Computed values

- Na3CrCl6 (P-31c): r2SCAN computed minimum direct band gap 2.81 eV